Computed values

| Formula | Symmetry | Method | Mean Bader atomic volume of lanthanum [Å^3] | Mean Bader atomic volume of nickel [Å^3] | Mean Bader atomic volume of antimony [Å^3] |
|---|---|---|---|---|---|
| hexagonal lanthanum nickel antimonide LaNiSb | No. 194 | r2SCAN meta-GGA | 22.8 | 18.5 | 30.2 |